Calculated properties

[r²SCAN] SrAg2ZnIn (Imm2): C44 = 20.7 GPa, C55 = 22.5 GPa, C66 = 14.5 GPa
[r²SCAN] AgAu6Ge (P4/mmm, no. 123): V/N = 18 Å3/atom
[r²SCAN] ScZr2Ni3Al3 (Amm2): ε_1 at 633 nm = 2.5, Im(ε) at 633 nm = 30
[r²SCAN] La2MgNi4Sn3 (P-4m2, no. 115): ΔE_f = -0.5 eV atom⁻¹
[r²SCAN] Cu3Ni3S8 (R-3m, no. 166): net magnetic moment μ = 0.1 Bohr magnetons per atom
[r2SCAN+rVV10] NaRb3Se6U2 (C2/m, no. 12): magnitude of the U spin magnetic moment with spin-orbit coupling = 1.90 μ_B, total spin magnetic moment with spin-orbit coupling = 3.77 μB per formula unit
[r2SCAN+rVV10 shifted to the HSE06 gap] C18H26N2O14S2 (P-1, no. 2): principal refractive index at 589 nm (18° from b) = 1.55, n(589 nm) at 17° from the a axis = 1.80, refractive index (589 nm, 31° from c) = 1.87
[r2SCAN+U] quadruple perovskite CdCu3Fe4O12: fractional change in magnetic moment per fractional change in volume = 0.19, bulk modulus B = 203 GPa
[r²SCAN] AuCr4GaS8 (F-43m, no. 216): magnitude of the Cr spin magnetic moment with spin-orbit coupling = 2.73 μ_B
[HSE] O24P7V4 (P-1, no. 2): max abs(m) in V atomic spheres = 1.53 μ_B
[r²SCAN] Ac2CGe2Sc2 (I4/mmm, no. 139): Ac 6d orbital occupancy per atom = 2.1, Ac 5f orbital occupancy per atom = 0.4, DOS-weighted average of E − E_F over occupied Ac 5f states = -2.82 eV, Sc 3d orbital occupancy per atom = 1.7, Ge 4s orbital occupancy per atom = 1.4, DOS-weighted average of E − E_F over occupied Ge 4s states = -8.06 eV
[HSE] CaW2O6 (C2/m): max abs(m) in W atomic spheres = 0.44 μ_B
[r²SCAN] Ca5Au5Zn2 (C2/m): Au 5d orbital occupancy per atom = 9.8, DOS-weighted average of E − E_F over occupied Au 5d states = -4.80 eV, Zn 3d orbital occupancy per atom = 10, DOS-weighted average of E − E_F over occupied Zn 3d states = -7.77 eV
[r2SCAN+rVV10] LaGdO2Br2 (P4mm): Gd NQCC (absolute value) = 577 MHz, highest Gd NQR frequency = 288 MHz, zz component of the O electric-field-gradient tensor in its principal axis system = -1.13 ×10²¹ V/m², EFG asymmetry (O) = 0.44, O NQCC (absolute value) = 0.699 MHz, highest O NQR frequency = 0.202 MHz
[r²SCAN] CrMnV6 (Amm2, no. 38): ΔE_f = 0.0 eV atom⁻¹
[r2SCAN+rVV10] GePdSe3 (C2/m, no. 12): C46 = 2.7 GPa
[r²SCAN] NiPt (Cmm2, no. 35): DOS at E_F = 0.95 per eV per atom
[r2SCAN+U] Br6K2NpTl (P21/c, no. 14): V/N = 38 Å3/atom
[r²SCAN] MgPtCu4 (F-43m): mean net atomic charge of Mg from Bader analysis = 1.64 e, mean net atomic charge of Pt from Bader analysis = -1.07 e, mean net atomic charge of Cu from Bader analysis = -0.14 e
[HSE] BrCl2Gd (C2/m, no. 12): computed smallest valence-to-conduction band separation at the same k-point = 5.54 eV
[r²SCAN] Au4SbY (F-43m, no. 216): wavelength of the dip in R(λ) = 690 nm, reflectivity at the dip = 55 %
[r2SCAN+rVV10] P4S3 (Pnma, no. 62): B/G = 1.77, v_l = 2.95 km s⁻¹, shear-wave speed c_s = 1.68 km s⁻¹, average sound velocity = 1.86 km s⁻¹, Debye temperature = 191 K, minimum lattice contribution to the thermal conductivity = 0.42 W/m·K
[r2SCAN+rVV10] Bi4Ca4Sr3 (Immm, no. 71): local magnetic moment on Ca = 0.11 μ_B
[r²SCAN] NiRh3 (Pmmm, no. 47): average spin moment m_s per Ni site including the moments it induces = 0.81 μ_B